DFT results

We ran r2SCAN+rVV10 on Pb2Cl3F (C2/m) and found that its Bader volume averaged over Pb sites is 23.2 Å3, its Bader volume averaged over Cl sites is 32.0 Å3 and its Bader volume averaged over F sites is 15.8 Å3.
We ran r2SCAN+U on Na2MgMnCl6 (R3) and found that its Bader volume averaged over Na sites is 9.4 Å3, its Bader volume averaged over Mg sites is 5.6 Å3, its Bader volume averaged over Mn sites is 11.5 Å3 and its Bader volume averaged over Cl sites is 31.5 Å3.
When C12H14O3 (P-1) is calculated with r2SCAN+rVV10, the Bader volume averaged over C sites is 8.9 Å3, the Bader volume averaged over H sites is 6.5 Å3 and the Bader volume averaged over O sites is 17.3 Å3.
When TeAt2 (P1) is calculated with r2SCAN+rVV10, the Bader volume averaged over Te sites is 39.2 Å3 and the Bader volume averaged over At sites is 52.8 Å3.
When LaRuRhGa2 (I-4m2) is calculated with r2SCAN meta-GGA, the Bader volume averaged over La sites is 21.2 Å3, the Bader volume averaged over Ru sites is 20.6 Å3, the Bader volume averaged over Rh sites is 20.3 Å3 and the Bader volume averaged over Ga sites is 15.9 Å3.
When Hg₄As₂O₇ (Pnma) is calculated with r2SCAN meta-GGA, the Bader volume averaged over Hg sites is 25.3 Å3, the Bader volume averaged over As sites is 8.1 Å3 and the Bader volume averaged over O sites is 15.5 Å3.
When Y₅NiPb₃ (P6₃/mcm) is calculated with r2SCAN meta-GGA, the Bader volume averaged over Y sites is 18.0 Å3, the Bader volume averaged over Ni sites is 25.1 Å3 and the Bader volume averaged over Pb sites is 42.6 Å3.
When V₆MoCr₃ (P2₁/m) is calculated with r2SCAN meta-GGA, the Bader volume averaged over V sites is 11.7 Å3, the Bader volume averaged over Mo sites is 18.4 Å3 and the Bader volume averaged over Cr sites is 14.1 Å3.
We ran r2SCAN meta-GGA on γ-Ca₂SiO₄ and found that its Bader volume averaged over Ca sites is 12.2 Å3, its Bader volume averaged over Si sites is 2.9 Å3 and its Bader volume averaged over O sites is 17.2 Å3.
When Y₂RuCuC (P4/mmm) is calculated with r2SCAN meta-GGA, the Bader volume averaged over Y sites is 15.7 Å3, the Bader volume averaged over Ru sites is 24.0 Å3, the Bader volume averaged over Cu sites is 25.5 Å3 and the Bader volume averaged over C sites is 12.5 Å3.
We ran r2SCAN meta-GGA on PtCrTiO6 (P42nm) and found that its Bader volume averaged over Pt sites is 12.1 Å3, its Bader volume averaged over Cr sites is 6.9 Å3, its Bader volume averaged over Ti sites is 6.8 Å3 and its Bader volume averaged over O sites is 11.1 Å3.
When Sr₂CaSbO₆ (C2/m) is calculated with r2SCAN meta-GGA, the Bader volume averaged over Sr sites is 17.2 Å3, the Bader volume averaged over Ca sites is 11.0 Å3, the Bader volume averaged over Sb sites is 8.6 Å3 and the Bader volume averaged over O sites is 14.9 Å3.
When Sr₂Ag₄In₃Al (P4̄m2) is calculated with r2SCAN meta-GGA, the Bader volume averaged over Sr sites is 20.8 Å3, the Bader volume averaged over Ag sites is 26.7 Å3, the Bader volume averaged over In sites is 26.1 Å3 and the Bader volume averaged over Al sites is 18.4 Å3.
When Rb₃BiPu₂O₉ (C2) is calculated with r2SCAN+U, the Bader volume averaged over Rb sites is 23.5 Å3, the Bader volume averaged over Bi sites is 18.8 Å3, the Bader volume averaged over Pu sites is 14.2 Å3 and the Bader volume averaged over O sites is 15.2 Å3.
When C₁₄H₁₈N₂O₅ (P1̄) is calculated with r2SCAN+rVV10, the Bader volume averaged over C sites is 8.7 Å3, the Bader volume averaged over H sites is 5.1 Å3, the Bader volume averaged over O sites is 16.7 Å3 and the Bader volume averaged over N sites is 13.3 Å3.
We ran r2SCAN meta-GGA on Sr₃Au₄Sn₂ (C2/m) and found that its Bader volume averaged over Sr sites is 19.4 Å3, its Bader volume averaged over Au sites is 31.0 Å3 and its Bader volume averaged over Sn sites is 27.7 Å3.
When LaIrZn (Pnma) is calculated with r2SCAN meta-GGA, the Bader volume averaged over La sites is 20.7 Å3, the Bader volume averaged over Ir sites is 26.0 Å3 and the Bader volume averaged over Zn sites is 15.4 Å3.
When AgPH₂Se₂ (C2/m) is calculated with r2SCAN+rVV10, the Bader volume averaged over Ag sites is 22.3 Å3, the Bader volume averaged over P sites is 12.3 Å3, the Bader volume averaged over H sites is 9.2 Å3 and the Bader volume averaged over Se sites is 29.2 Å3.
When PbTiO₃ (Cc) is calculated with r2SCAN meta-GGA, the Bader volume averaged over Pb sites is 24.4 Å3, the Bader volume averaged over Ti sites is 7.4 Å3 and the Bader volume averaged over O sites is 14.3 Å3.
We ran r2SCAN+rVV10 on Y₈SbTe₄Se₃ (R3̄m) and found that its Bader volume averaged over Y sites is 16.9 Å3, its Bader volume averaged over Sb sites is 39.6 Å3, its Bader volume averaged over Te sites is 40.6 Å3 and its Bader volume averaged over Se sites is 32.3 Å3.
When alpha-WB (I4₁/amd) is calculated with r2SCAN meta-GGA, the Bader volume averaged over W sites is 12.7 Å3 and the Bader volume averaged over B sites is 7.9 Å3.
We ran r2SCAN meta-GGA on BaIn₂(P₂O₇)₂ (C2/c) and found that its Bader volume averaged over Ba sites is 24.9 Å3, its Bader volume averaged over In sites is 11.3 Å3, its Bader volume averaged over P sites is 2.8 Å3 and its Bader volume averaged over O sites is 15.9 Å3.
When Ba₂Zn₃F₁₀ (C2/m) is calculated with r2SCAN meta-GGA, the Bader volume averaged over Ba sites is 22.9 Å3, the Bader volume averaged over Zn sites is 8.5 Å3 and the Bader volume averaged over F sites is 13.3 Å3.
When Sc₄P₃S (Pm3̄m) is calculated with r2SCAN meta-GGA, the Bader volume averaged over Sc sites is 10.5 Å3, the Bader volume averaged over P sites is 27.0 Å3 and the Bader volume averaged over S sites is 24.7 Å3.